In2MoO6 in P4_2/mnm, tetragonal by r2SCAN+U+rVV10 => G 73 GPa, E 194 GPa
Bi3SbSe6 in P2_1/m, monoclinic by DFT-HSE06 => calculated direct gap E_g^dir 1.22 eV, calculated E_gap with SO coupling 0.86 eV
Re4As6Se3 in R3m, rhombohedral by r2SCAN+rVV10 => theoretical density 9.53 g/cc, E_compound − E_competing phases -17 meV per atom, crystal binding energy relative to isolated atoms 4.74 eV per atom
Ga5As3Te3 in Cm, monoclinic by DFT-HSE06 => net spin moment 0.0 μB per atom